DFT results

Formula; Space group; System; Functional; Result
Ta5V; P4/mmm; +1.5% uniaxial strain along [110]; HSE06; lowest zone-centre optic mode frequency (negative when imaginary) 45.37 1/cm
MgAl; P4/mmm; -; HSE06; lowest zone-centre optic mode frequency (negative when imaginary) 208.5 1/cm
chalcopyrite CuGaSe2; I-42d; +1.6% uniaxial strain along [100], other dimensions held; HSE06; lowest zone-centre optic mode frequency (negative when imaginary) 64.20 1/cm
YMoGa; P4/nmm, No. 129; -; HSE06; lowest zone-centre optic mode frequency (negative when imaginary) 105.8 1/cm
Te2Se; P63mc, No. 186; pressurized to 3 GPa; LDA; lowest zone-centre optic mode frequency (negative when imaginary) 39.57 1/cm
Sc2MnOs2Sn; P-3m1, No. 164; -; PBEsol; lowest zone-centre optic mode frequency (negative when imaginary) 86.84 1/cm
Nb10PbSi; C2/m, No. 12; -; PBEsol; lowest zone-centre optic mode frequency (negative when imaginary) 48.11 1/cm
CaNi2P2; I4/mmm, No. 139; -; r²SCAN; lowest zone-centre optic mode frequency (negative when imaginary) 133.1 1/cm
PtAu5; Cmmm, No. 65; -3.6% biaxial strain parallel to (100); HSE06; lowest zone-centre optic mode frequency (negative when imaginary) 63.62 1/cm
Sn2CGe; P63mc, No. 186; -2.4% biaxial strain parallel to (10-10); r²SCAN; lowest zone-centre optic mode frequency (negative when imaginary) 36.07 1/cm
ordered TaTiGe0.5Si0.5; P4mm, No. 99; -; r²SCAN; lowest zone-centre optic mode frequency (negative when imaginary) 76.96 1/cm
Ti2Ag; I4/mmm; +2% uniaxial strain along [100], other dimensions held; HSE06; lowest zone-centre optic mode frequency (negative when imaginary) 124.9 1/cm
AgZnSO4F; C2/c, No. 15; -; CAM-B3LYP; lowest zone-centre optic mode frequency (negative when imaginary) 23.94 1/cm
Ti2CoIr3; R-3m, No. 166; -; PBEsol; lowest zone-centre optic mode frequency (negative when imaginary) -101.2 1/cm
AgNi2VS4; P-42m; +2.4% uniaxial strain along [110], other dimensions held; PBEsol; lowest zone-centre optic mode frequency (negative when imaginary) 63.32 1/cm
Na2SrSnS4; I-42m, No. 121; -; PBEsol+D3; lowest zone-centre optic mode frequency (negative when imaginary) 75.85 1/cm
Sr2MgBi2; Cmc21; -; PBEsol; lowest zone-centre optic mode frequency (negative when imaginary) 44.97 1/cm
ZnCd5Se2Te4; P3m1, No. 156; -; PBEsol; "lowest zone-centre optic mode frequency (negative when imaginary) 19.49 1/cm; orientation-averaged phonon thermal conductivity at 300 K 3.612 W m⁻¹ K⁻¹; lattice contribution to the thermal conductivity normal to the c axis at 300 K 3.868 W m⁻¹ K⁻¹; κl,avg (300 K, no isotope scattering) 3.666 W m⁻¹ K⁻¹"
PbSn5Se6; C2/m, No. 12; -; r²SCAN; lowest zone-centre optic mode frequency (negative when imaginary) -50.01 1/cm
ZrCdGa2; P4/mmm, No. 123; pressurized to 1.5 GPa; HISS; lowest zone-centre optic mode frequency (negative when imaginary) 119.4 1/cm
Hf2GaN; P63/mmc; -; PET-OMAD-S (machine-learned potential); lowest zone-centre optic mode frequency (negative when imaginary) 54.19 1/cm
TaNb2Au6Al3; Cmmm, No. 65; -; r²SCAN; lowest zone-centre optic mode frequency (negative when imaginary) 61.78 1/cm
InGaTeS5; P1; -; PBEsol; lowest zone-centre optic mode frequency (negative when imaginary) 51.03 1/cm
Mg2ScTaO6; R3, No. 146; -; PBEsol; "lowest zone-centre optic mode frequency (negative when imaginary) 190.4 1/cm; average electronic part of the relative permittivity 4.356; n_avg (long-wavelength limit, mean over directions) 2.087; optical birefringence (extraordinary minus ordinary) -0.031"
CaAgPO4; I-4; -; r²SCAN; "lowest zone-centre optic mode frequency (negative when imaginary) 68.89 1/cm; average electronic part of the relative permittivity 2.644; n_avg (long-wavelength limit, mean over directions) 1.626; optical birefringence (extraordinary minus ordinary) -0.015"
InScO3; Imma, No. 74; -; optB88-vdW; lowest zone-centre optic mode frequency (negative when imaginary) -37.56 1/cm
PdCo8; I4/mmm, No. 139; +1% biaxial strain parallel to (001); PBEsol; lowest zone-centre optic mode frequency (negative when imaginary) 140.8 1/cm
Ni5Al3; Cmmm, No. 65; -; PBEsol; lowest zone-centre optic mode frequency (negative when imaginary) 126.0 1/cm
Tl3Ga3SeS2Te3; P1; at 3 GPa; rVV10; lowest zone-centre optic mode frequency (negative when imaginary) 33.14 1/cm
Ga3SbN3As; P3m1, No. 156; at the lattice parameters of Ga3AlN3As; MACE-MPA-0 (machine-learned potential); lowest zone-centre optic mode frequency (negative when imaginary) -39.79 1/cm
Mg2Y2LuIn; P-3m1, No. 164; -; HSE06; lowest zone-centre optic mode frequency (negative when imaginary) 78.61 1/cm
Zn3Al; P-6m2, No. 187; -; MACE-MPA-0 (machine-learned potential); lowest zone-centre optic mode frequency (negative when imaginary) 40.44 1/cm